Computed values

Q: What does r²SCAN give for an In atom (neighbours O at 2.07, 2.17, 2.23, 2.41 and 2.45 Å; H at 1.78 Å; nearest metal Zn at 2.98 Å; 1.78 Å from the defect) at interstitial H (charge -1; as H on metal; nearest metals In at 1.8 Å, Zn at 2.7 Å, In at 2.8 Å, Zn at 2.9 Å and Zn at 2.9 Å) in amorphous In-Zn oxide (In:Zn = 1:5) (remark: such values missed their lab check, which had only other elements; a learned potential made the glass; usually not the lowest form at this charge; includes a lasting rearrangement of the glass)?
A: The ¹¹⁵In NQCC (C_Q) is -429 MHz and the EFG asymmetry parameter η is 0.29.

Task: estimate the LAK on r²SCAN geometries result for an H atom (of a hydroxyl; nearest O at 0.973 and 2.18 Å; its O has In at 2.12 Å (which has 4 O), In at 2.32 Å (5 O), In at 2.60 Å (6 O)) at interstitial H (charge +1; as a hydroxyl; nearest metals In at 2.5 Å, In at 2.7 Å, In at 2.8 Å, Zn at 2.9 Å and Zn at 3.1 Å) in amorphous oxide with a metal composition of In:Ga:Zn = 2:1:3 (remark: such values missed their lab check, which had only other elements; a learned potential made the glass).
Answer: electric quadrupole coupling constant C_Q of the ²H nucleus 0.280 MHz and EFG asymmetry parameter η 0.06

Q: What does r²SCAN+rVV10 give for the ligand transfer F* + SiCl(CH3)3 → Cl* + SiF(CH3)3, which hands Cl to a top Hf atom (originally bonded to 6 F) on amorphous HfF4 (1.39 nm² cell) (remark: this method missed its lab check on barriers; one site of one small amorphous model)?
A: The forward activation barrier starting from the adsorbed reactant is 0.62 eV, the TS energy relative to separated reactants is -0.23 eV, the reverse barrier height referenced to the adsorbed products is 0.97 eV and the overall barrier height with desorption, max(Ej − Ei) for state j after state i is 0.99 eV.

Task: estimate the harmonic transition-state theory on rev-vdW-DF2 result for the reaction AlH2(dmap)* → AlH(dmap)* + H* on Al/Cu-terminated θ-CuAl2(101) (dmap: 1-dimethylamino-2-propoxide) (remark: this method missed its lab check on barriers; a bond is so stretched that an adsorbate may be little more than its pieces; the path may not begin at the reactant's pose).
Answer: log10(kf/s⁻¹) at 200 °C 9.5, log10(kf/s⁻¹) at 300 °C 10.0 and log10(kf/s⁻¹) at 400 °C 10.4

Q: What does optB88-vdW//rev-vdW-DF2 give for the reaction Ta(CH3)3Cl2* → Ta(CH3)3Cl* + Cl* on Al-terminated Al3Ta(110) precovered with 7.2 Cl per nm² (1.4 nm² cell) (remark: the same calculation in rev-vdW-DF2 missed its lab check on clean surfaces' barriers; the layer has a lower arrangement that the search missed; the barrier may be far too high, as the path may not begin at the reactant's lowest pose; the surface itself rearranges; counts from the reactant's rearranged layer; may include a further rebuilding of the surface; only an estimate, as no saddle converged; it binds differently on the clean surface)?
A: The coverage-induced shift of the transition-state energy from its clean-surface value, both relative to the gas phase is 1.35 eV.

Task: estimate the HSE result for O interstitial near the amorphous Al2O3/amorphous InGa3Zn2O8 interface (0.2 Å into the amorphous InGa3Zn2O8 from interface 1, bonded to 1 O at charge +2, bonded to 2 Ga + 2 Zn at charge -2) (remark: one site in one model; its depth differs with its charge; this method missed its lab check).
Answer: isotropic hyperfine coupling constant A_iso of the 17O nucleus with the most spin density, charge state -1 -82.3 MHz

Q: What does r²SCAN give for an N vacancy with added 2 H near the interface of Si3N4 on Si(001) (0.3 Å into the amorphous Si3N4 from interface 1) (remark: one site in one model; the carrier is trapped on other atoms nearby; the defect moves or rebonds away from this site; not checked against measurements)?
A: The Eb relative to 2 isolated H atoms (Eb > 0 if bound), EF at the valence band maximum of Si is 8.11 eV.

Task: estimate the r²SCAN result for an O atom (bonded to 3 In at 2.03 to 2.13 Å) in amorphous In-Ga-Zn oxide (In:Ga:Zn = 3:1:1) (defect-free, quenched sample 7) (remark: such values missed their lab check; a learned potential made the glass).
Answer: C_Q(¹⁷O) 4.68 MHz and EFG asymmetry parameter η 0.31

Task: estimate the HSE result for the La–N complex (La_Hf–N_O) in hafnium zirconate (HfZrO4) [Pc, #7] (an ordered alloy, in its lowest form at each charge) (remark: the pair may not be bound; its two charges lie on unlike sites or axes; not checked against measurements).
Answer: transition level ε(0/2-) measured from the VBM 2.33 eV, pressure coefficient of the (0/-2) charge transition level with respect to the valence band edge 12 meV/GPa and pressure coefficient of EC − ε(0/-2) -1 meV/GPa

Task: estimate the r²SCAN result for Al at the Σ = 5 (310)[001] symmetric tilt grain boundary in bcc W (substituting for W, 6.3 solute atoms per nm²) (remark: the solute changed the boundary's structure).
Answer: closest Al-W approach 2.56 angstrom, shortest Al-Al contact 3.17 angstrom and increase in normal expansion over the pure, solute-free grain boundary -0.29 angstrom

Task: estimate the optB88-vdW//rev-vdW-DF2 result for NH3 adsorbed on Mo(321) precovered with 3.6 N(CH3)2 per nm² (1.11 nm² cell) (remark: the same calculation in rev-vdW-DF2 missed its lab check on clean surfaces).
Answer: surface binding energy of the adsorbate, Eb (negative if bound) -0.71 eV and change in adsorption energy relative to the clean surface (positive = weaker binding) 0.48 eV

Q: What does B3LYP-D4/C-PCM give for the first transition state in the aqueous cleavage of the Hf-O bond of Hf(OH)3-OZr(OH)3 (a cluster model of doped or mixed HfO2) by HF2⁻ (3 further explicit waters, etchant at 1 mol/L, a path on which the metal first binds the new group; at this point: Hf-F forms and H transfer)?
A: The length of the Hf–O bond to the leaving group is 2.197 angstrom, the modulus of the imaginary frequency ωi is 43 cm^-1, the incipient Hf–F bond length is 3.027 angstrom and the bond angle between the attacking and departing groups is 107 deg.

Task: estimate the r²SCAN result for In on Al's site at the Al core of the 30° Shockley partial in aluminium arsenide (AlAs) [F-43m, #216] (Burgers vector 1/6⟨112⟩, line along ⟨110⟩, glide plane (111), core structure: glide set, with its core atoms paired along the line, one defect per 16.1 Å of line) (remark: this method missed its lab check in Si).
Answer: dislocation binding energy for a Fermi level 0.69 eV above the valence band maximum, positive if attractive 0.21 eV and dislocation binding energy for a Fermi level 1.4 eV above the valence band maximum, positive if attractive 0.21 eV

Task: estimate the RPBE//rev-vdW-DF2 result for the reaction SiH2Cl2* → SiHCl2* + H* on Si-terminated IrSi(011) (axes b < a < c) precovered with 2.5 CH2CHCH2 per nm² (1.57 nm² cell) (remark: the reactant is unbound in this method, so this means little).
Answer: transition-state energy relative to the adsorbed reactant 1.38 eV

Task: estimate the transition-state theory with Eckart tunneling on ωB97M-V//ωB97X-D3(BJ) result for the gas-phase insertion SiH(CH3)3 + GeH2 → CH3Si(CH3)2GeH3 (remark: this method missed its lab check on rates; a lower saddle may exist; overstated, as the saddle lies below the reactants; may be far slower at low pressure).
Answer: decadic logarithm of the fraction of reactive collisions in the infinite-pressure limit at 100 °C -0.9, decadic logarithm of the fraction of reactive collisions in the infinite-pressure limit at 200 °C -1.5, decadic logarithm of the fraction of reactive collisions in the infinite-pressure limit at 300 °C -1.9 and decadic logarithm of the fraction of reactive collisions in the infinite-pressure limit at 400 °C -2.2

Task: estimate the r²SCAN result for diffusion of fluorine in bulk iridium (remark: this method missed its lab check).
Answer: relative energy of substitutional F, referenced to the most stable F state there 0.00 eV, relative energy of the substitutional F–vacancy pair on Ir sites, referenced to the most stable F state there 0.30 eV and energy of the F interstitial relative to the lowest-energy F configuration there 2.28 eV

Q: What does LAK on r²SCAN geometries give for an O atom (bonded to 3 In and 1 Ga; 3.55 Å from the defect) at interstitial H (charge -1; as a hydroxyl; nearest metals In at 2.4 Å, In at 2.5 Å, In at 2.5 Å, In at 2.9 Å and Ga at 3.2 Å) in a-InGaO (In:Ga = 2:1) (remark: such values missed their lab check; a learned potential made the glass; it may ionize in a larger cell; metals trap two of the electrons, and in HSE06 such forms are almost never as stable as charge +1; includes a lasting rearrangement of the glass)?
A: The C_Q(¹⁷O) is 3.01 MHz.

Q: What does HSE06 on r²SCAN geometries give for an O atom (bonded to 2 In and 2 Zn; 2.81 Å from the defect) at an O vacancy with one H 3.4 Å away (charge -1; as H on metal; the missing O was bonded to 3 In and 1 Ga; the metals nearest to the vacant site are Ga at 1.5 Å, Zn at 1.9 Å, Ga at 2.2 Å, Zn at 3.2 Å and Ga at 3.3 Å) in amorphous InGaZnO4 (remark: such values missed their lab check; a learned potential made the glass; metals trap two of the electrons, and in HSE06 such forms are almost never as stable as charge +1)?
A: The C_Q(¹⁷O) is 4.01 MHz.

Task: estimate the r²SCAN result for C on O's site next to Ga on Zr's site in monoclinic ZrO2 [P21/c] (charge +1, at a 3-fold site of O, C1 symmetry, atom: the defect's C, with 2 O, 1 Ga and 1 Zr as neighbours) (remark: the structure may be metastable in r2SCAN).
Answer: on-site force constant along the stiffest axis (all other atoms fixed) 35.9 eV/Å², middle eigenvalue of the on-site force-constant matrix with all other atoms held fixed 22.8 eV/Å² and lowest eigenvalue of the single-atom Hessian (all other atoms frozen) 14.4 eV/Å²

Task: estimate the result of a collision-limit estimate on ωB97M(2)//PBE0-D3(BJ) for the gas-phase reaction RuH2(PF3)4 → RuH2(PF3)3 + PF3 (remark: not checked against measurements).
Answer: maximum possible log10 k∞ at 200 °C, k∞ in s⁻¹ -2.6, maximum possible log10 k∞ at 300 °C, k∞ in s⁻¹ 1.3 and maximum possible log10 k∞ at 400 °C, k∞ in s⁻¹ 4.0

Q: What does r²SCAN+rVV10 give for a surface Hf atom (bonded to 6 O, and to N of the adsorbate; 0.9 Å below the adsorbate-free surface's top heavy atom) beside the adsorbed product of the step O-H* + O-Hf(C5H5)(NMe2)2* → (O)2Hf(C5H5)(NMe2)* + HNMe2 (earlier: HfCp(NMe2)3 binds at O-H and loses NMe2 as HNMe2) on hydroxylated (001) face of monoclinic-phase HfO2 bearing 7.6 bridging OH groups per square nanometer (coverage 0.95 per nm²) (remark: the product may have lower forms)?
A: The smallest bonded Hf–O distance is 2.00 angstrom, the longest Hf-O bond distance is 2.41 angstrom and the length of the Hf-N bond to the adsorbed species is 2.37 angstrom.

Task: estimate the DD-PBE0 on r²SCAN geometries result for an added Ni atom in a-In2O3 (charge -1, Fermi level at mid-gap, mean over cells' lowest sites) (remark: not checked against measurements; a learned potential made the glass; charge or spin leaves the guest in some cells; an electronic state is unsure).
Answer: formation energy with μ_Ni set to the energy of an isolated Ni atom -2.41 eV

Q: What does r²SCAN+rVV10 on rescaled r²SCAN geometries give for interstitial B in PtAl2 [Fm-3m] (most stable site, B takes a site of Pt and pushes that atom out, B next to 8 Al, host Pt displaced off the lattice sites, B taken from B2H6 with release of H2) (remark: not checked against measurements; the lowest interstitial has a host atom off its site, which may take a high barrier to reach; in the undisturbed crystal it would dissolve less, bind to vacancies much more strongly and perhaps move faster)?
A: The solution energy without ZPE correction is 1.39 eV and the energy of dissolution (r2SCAN ZPVE included) is 1.02 eV.

Q: What does vdW-DF2 give for EtSH adsorbed on Pt(111), with a quarter layer of O in fcc hollows (2×2) (coverage 0.94 per nm², intact)?
A: The d_min(S_ads-Pt_surf) is 2.45 angstrom.